{"formula": "NaMnPaN3", "sg": "C2/m", "xc": "r2SCAN", "mean atomic volume [Å³/atom]": 13.2}
{"formula": "C7H14O6", "sg": "C2", "xc": "r²SCAN+rVV10", "electron occupation of the 2p subshell per carbon atom": 2.6, "normalized first moment of the occupied C 2p projected density of states about the VBM [eV]": -5.27, "electron occupation of the 1s subshell per hydrogen atom": 0.6, "normalized first moment of the occupied H 1s projected density of states about the VBM [eV]": -5.39, "electron occupation of the 2p subshell per oxygen atom": 4.7, "normalized first moment of the occupied O 2p projected density of states about the VBM [eV]": -3.63}
{"formula": "CaPd3", "sg": "R-3m", "xc": "r2SCAN", "Bader partial charge averaged over Ca sites [e]": 1.41, "Bader partial charge averaged over Pd sites [e]": -0.47}
{"formula": "YbBe13", "sg": "Fm-3c", "xc": "r2SCAN", "modulus of elasticity in shear [GPa]": 129, "modulus of elasticity [GPa]": 276, "Poisson's ratio ν": 0.07, "volumetric mass density [g/cm^3]": 3.68, "K [GPa]": 107, "AU": 0.08, "measured": "density = 3.651 g/cm³ (X-ray density)"}
{"formula": "UHg2", "sg": "P6/mmm", "xc": "r2SCAN", "ε″ (interband, 0.5 eV)": 69, "ε″ (interband, 0.75 eV)": 50, "ε″ (interband, 1 eV)": 49, "ε″ (interband, 1.25 eV)": 44, "ε″ (interband, 1.5 eV)": 38, "ε″ (interband, 2 eV)": 27}
{"formula": "Au6ZnGa", "sg": "P-1", "xc": "r2SCAN", "electron occupation of the 5d subshell per gold atom": 9.7, "normalized first moment of the occupied Au 5d projected density of states about EF [eV]": -4.64, "electron occupation of the 3d subshell per zinc atom": 10, "normalized first moment of the occupied Zn 3d projected density of states about EF [eV]": -7.71, "electron occupation of the 4s subshell per gallium atom": 1.5, "normalized first moment of the occupied Ga 4s projected density of states about EF [eV]": -6.68}
{"formula": "Cu3CoO6", "sg": "Cmmm", "xc": "HSE06", "calculated smallest direct band-gap energy Eg,dir [eV]": 0.83}
{"formula": "CsC3ON3", "sg": "P2_1/c", "xc": "r2SCAN", "mean Cs Bader volume [Å3]": 37.2, "mean C Bader volume [Å3]": 9.9, "mean O Bader volume [Å3]": 16.9, "mean N Bader volume [Å3]": 19.7}